Computed values

ZnZr2N (space group R3m) (on the lattice of MgZr2N) was studied in optB86b-vdW, where its density of states within about 0.2 eV of the Fermi energy equals 0.716 states/eV per atom and its average Fermi velocity equals 3.111 10⁵ m/s. tetragonal Mg$_2$Sc$_2$Si$_2$O (space group #139) was studied in r²SCAN, where its cell volume per atom equals 18 Å³/atom. Within rev-vdW-DF2, tetragonal CuAgCdGeTe$_4$ (space group #82) is found to have a cell volume per atom of 31 Å³/atom. orthorhombic B$_4$PAs$_2$Sb (space group #25) was studied in PET-MAD-S 1.6 (machine-learned potential), where its cell volume per atom equals 14 Å³/atom. Within PBEsol, tetragonal Ag$_2$HgSiO$_4$ (space group #121) is found to have a lowest q = 0 optical phonon frequency ν$_{opt}$ (minus sign if imaginary) of -34.01 cm⁻¹. Within r²SCAN, KNa3Se2 (space group P-4m2) is found to have an enthalpy of formation of -1.2 eV/atom. tetragonal Au$_2$AgZn (space group #123) was studied in r²SCAN, where its cell volume per atom equals 16 Å³/atom. tetragonal Cu$_2$TlInSe$_4$ (space group #82) was studied in LDA, where its ΔE$_{mix}$ vs. I$\bar{4}$2d CuInSe$_2$ and I$\bar{4}$2d CuTlSe$_2$ equals 0.872 meV per atom. Within GAM, tetragonal InGa$_2$P$_3$ (space group #119) (at 2 GPa) is found to have a cell volume per atom of 22 Å³/atom. tetragonal Ru$_2$AgGa$_4$ (space group #139) was studied in HISS+SOC, where its density of states within about 0.2 eV of the Fermi energy equals 0.266 states/eV per atom. Within rMS-RPBEl, tetragonal Ba$_2$SrMg (space group #123) is found to have a density of states within about 0.2 eV of the Fermi energy of 1.225 states/eV per atom and an average Fermi velocity of 2.613 10⁵ m/s. La2AgIn3 (space group P3m1) was studied in HSE06, where its cell volume per atom equals 28 Å³/atom.